CsCl-type RhIn (ε_[111] = +0.5%, uniaxial) was studied in PBEsol, where its DOS near EF (about ±0.2 eV) equals 0.610 states/eV per atom, its average vF equals 3.806 10⁵ m/s, its elastic strain energy equals 0.262 meV atom⁻¹ and its longitudinal stress in uniaxial tension (+) or compression (−) equals 1.110 GPa.

Within PBEsol, Cr3Ru4Zn [R-3m] is found to have a DOS near EF (about ±0.2 eV) of 1.163 states/eV per atom, a spin polarisation in the vicinity of the Fermi level of 75.17 % and a largest atomic spin magnetic moment of 1.420 μB.

La2Ag4Al3Si [P-4m2] was studied in HSE06 (remark: doubtful), where its DOS near EF (about ±0.2 eV) equals 0.488 states/eV per atom.

Hf2VIn [P4/mmm] was studied in HSE06, where its DOS near EF (about ±0.2 eV) equals 0.568 states/eV per atom and its average vF equals 5.249 10⁵ m/s.

HfZr5GaSb2 [Amm2] was studied in AM05, where its DOS near EF (about ±0.2 eV) equals 0.359 states/eV per atom.

Ag2TcF6 [P-3m1] was studied in r²SCAN-L (remark: doubtful: the average over energy may be far from the value at the Fermi level itself, and can even change the other way), where its DOS near EF (about ±0.2 eV) equals 1.650 states/eV per atom.

Mg4Pd3In [P4/mmm] was studied in SCAN+rVV10, where its DOS near EF (about ±0.2 eV) equals 0.325 states/eV per atom.

Fe4Ag3Pt2 [Imm2] (cell parameters taken from Fe4Ni3Pt2) was studied in r2SCAN, where its DOS near EF (about ±0.2 eV) equals 0.526 states/eV per atom, its spin polarisation in the vicinity of the Fermi level equals -51.72 % and its largest atomic spin magnetic moment equals 2.944 μB.

Ru2Pt7 [P-31m] was studied in AM05, where its DOS near EF (about ±0.2 eV) equals 1.450 states/eV per atom.

Within r2SCAN, Ir8Ni [I4/mmm] (+2% biaxial strain in (110), no Poisson relaxation) is found to have a DOS near EF (about ±0.2 eV) of 1.147 states/eV per atom, an elastic strain energy of 26.50 meV atom⁻¹ and a mean in-plane stress (negative in compression) of 14.42 GPa.

Within WC, Ni3Al5 [C2/m] is found to have a DOS near EF (about ±0.2 eV) of 0.326 states/eV per atom.

MgCoNi2B [P4/mmm] was studied in r²SCAN+SOC (remark: doubtful: the average over energy may be far from the value at the Fermi level itself, and can even change the other way), where its DOS near EF (about ±0.2 eV) equals 0.368 states/eV per atom.

InBi2 [P6/mmm] (ε_[1-100] = +0.8%, uniaxial) was studied in optB88-vdW, where its DOS near EF (about ±0.2 eV) equals 0.526 states/eV per atom.

Within PBEsol, BaLa2N2 [I4/mmm] (cell parameters taken from BaY2N2) is found to have a DOS near EF (about ±0.2 eV) of 0.555 states/eV per atom.

Ta2W5 [R-3m] was studied in optB88-vdW, where its DOS near EF (about ±0.2 eV) equals 0.386 states/eV per atom.

NbTi4N5 [I4/mmm] was studied in SCAN, where its DOS near EF (about ±0.2 eV) equals 0.407 states/eV per atom.

Within PBEsol, HfNiGe2 [Pmn2_1] (biaxially strained by +1.5% in the (100) plane) is found to have a DOS near EF (about ±0.2 eV) of 0.396 states/eV per atom, an elastic strain energy of 3.847 meV atom⁻¹ and a mean in-plane stress (negative in compression) of 2.608 GPa.

Within r2SCAN, Ba2P2O5 [P4/mmm] (cell parameters taken from Ba2V2O5) is found to have a DOS near EF (about ±0.2 eV) of 0.093 states/eV per atom.

Within PBEsol, Ag3In4 [R-3m] (remark: doubtful: the k-mesh, or the interpolation on it, may be too coarse) is found to have a DOS near EF (about ±0.2 eV) of 0.354 states/eV per atom.

Within r2SCAN, LaAlO [P4/nmm] (+1% biaxial strain in the (001) plane) is found to have a DOS near EF (about ±0.2 eV) of 0.493 states/eV per atom, an elastic strain energy of 1.498 meV atom⁻¹ and a mean in-plane stress (negative in compression) of 1.133 GPa.

Within TM, NiAs-type PtSn is found to have a DOS near EF (about ±0.2 eV) of 0.355 states/eV per atom and an average vF of 10.03 10⁵ m/s.

Within HSE06, Fe2PtAl3 [P4/mmm] (+1% uniaxial strain along [100]) is found to have a DOS near EF (about ±0.2 eV) of 0.247 states/eV per atom and a largest atomic spin magnetic moment of 0.033 μB.

Within WC, LaAu2Cd2 [I4/mmm] is found to have a DOS near EF (about ±0.2 eV) of 0.534 states/eV per atom.

Mo4V [I4/m] was studied in r2SCAN, where its DOS near EF (about ±0.2 eV) equals 0.487 states/eV per atom.